When Y2Au3Al4Sn (P-4m2) is calculated with r²SCAN, the number of electrons in occupied 5s states per Sn atom is 1.2, the centre of gravity of the occupied Sn 5s states with respect to the Fermi energy is -8.46 eV, the number of electrons in occupied 5p states per Sn atom is 2.9 and the centre of gravity of the occupied Sn 5p states with respect to the Fermi energy is -4.20 eV.
When ErCuAl (P-62m) is calculated with r²SCAN, the number of electrons in occupied 5d states per Er atom is 2.2, the centre of gravity of the occupied Er 5d states with respect to the Fermi energy is -2.23 eV, the number of electrons in occupied 3d states per Cu atom is 9.7, the centre of gravity of the occupied Cu 3d states with respect to the Fermi energy is -3.54 eV, the number of electrons in occupied 3p states per Al atom is 2.5 and the centre of gravity of the occupied Al 3p states with respect to the Fermi energy is -2.63 eV.
We ran r²SCAN on TiPd4Au4 (I4/mmm) and found that its number of electrons in occupied 3d states per Ti atom is 2.6, its centre of gravity of the occupied Ti 3d states with respect to the Fermi energy is -2.88 eV, its number of electrons in occupied 4d states per Pd atom is 9.4, its centre of gravity of the occupied Pd 4d states with respect to the Fermi energy is -2.87 eV, its number of electrons in occupied 5d states per Au atom is 9.7 and its centre of gravity of the occupied Au 5d states with respect to the Fermi energy is -4.56 eV.
When TmOsB2 (Pnma) is calculated with r²SCAN, the number of electrons in occupied 5d states per Tm atom is 2.2, the centre of gravity of the occupied Tm 5d states with respect to the Fermi energy is -3.25 eV, the number of electrons in occupied 5d states per Os atom is 6.8, the centre of gravity of the occupied Os 5d states with respect to the Fermi energy is -3.30 eV, the number of electrons in occupied 2p states per B atom is 2.5 and the centre of gravity of the occupied B 2p states with respect to the Fermi energy is -4.47 eV.
We ran r2SCAN+rVV10 on Fr2Ag2HfSe4 (C222) and found that its number of electrons in occupied 4d states per Ag atom is 9.8, its band center ε_4d − E_VBM of occupied Ag states is -3.41 eV, its number of electrons in occupied 5d states per Hf atom is 2.9, its number of electrons in occupied 4p states per Se atom is 4.8 and its band center ε_4p − E_VBM of occupied Se states is -2.06 eV.
When La2Mn2Ni15 (R-3m) is calculated with r²SCAN, the number of electrons in occupied 5d states per La atom is 2.6, the centre of gravity of the occupied La 5d states with respect to the Fermi energy is -2.87 eV, the number of electrons in occupied 4f states per La atom is 0.2, the centre of gravity of the occupied La 4f states with respect to the Fermi energy is -1.88 eV, the number of electrons in occupied 3d states per Mn atom is 5.6 and the centre of gravity of the occupied Mn 3d states with respect to the Fermi energy is -2.92 eV.
When SrMg2ZnGe (I4mm) is calculated with r²SCAN, the number of electrons in occupied 3d states per Zn atom is 10, the centre of gravity of the occupied Zn 3d states with respect to the Fermi energy is -7.29 eV, the number of electrons in occupied 4s states per Ge atom is 1.8, the centre of gravity of the occupied Ge 4s states with respect to the Fermi energy is -8.22 eV, the number of electrons in occupied 4p states per Ge atom is 4.4 and the centre of gravity of the occupied Ge 4p states with respect to the Fermi energy is -1.96 eV.
We ran r²SCAN on NbRh3Zn2 (Cmmm) and found that its number of electrons in occupied 4d states per Nb atom is 4.1, its centre of gravity of the occupied Nb 4d states with respect to the Fermi energy is -3.77 eV, its number of electrons in occupied 4d states per Rh atom is 8.5, its centre of gravity of the occupied Rh 4d states with respect to the Fermi energy is -3.10 eV, its number of electrons in occupied 3d states per Zn atom is 10 and its centre of gravity of the occupied Zn 3d states with respect to the Fermi energy is -7.43 eV.
We ran r2SCAN+rVV10 on MnNpSn2S5 (Cmc21) and found that its number of electrons in occupied 3d states per Mn atom is 5.3, its band center ε_3d − E_VBM of occupied Mn states is -2.89 eV, its number of electrons in occupied 6d states per Np atom is 2.3, its number of electrons in occupied 5f states per Np atom is 3.9, its band center ε_5f − E_VBM of occupied Np states is -1.14 eV and its number of electrons in occupied 5s states per Sn atom is 1.8.
When Sr2Zn2In (Cmmm) is calculated with r²SCAN, the number of electrons in occupied 3d states per Zn atom is 10, the centre of gravity of the occupied Zn 3d states with respect to the Fermi energy is -7.42 eV, the number of electrons in occupied 5s states per In atom is 1.7, the centre of gravity of the occupied In 5s states with respect to the Fermi energy is -5.12 eV, the number of electrons in occupied 5p states per In atom is 3.1 and the centre of gravity of the occupied In 5p states with respect to the Fermi energy is -1.26 eV.
We ran r2SCAN+rVV10 on Rb2HgPdCl6 (I4/mmm) and found that its number of electrons in occupied 3p states per Cl atom is 5.6 and its band center ε_3p − E_VBM of occupied Cl states is -2.91 eV.
When CaCoF6 (R-3) is calculated with r2SCAN+U, the number of electrons in occupied 3d states per Co atom is 6.6, the band center ε_3d − E_VBM of occupied Co states is -3.46 eV, the number of electrons in occupied 2p states per F atom is 5.6 and the band center ε_2p − E_VBM of occupied F states is -2.01 eV.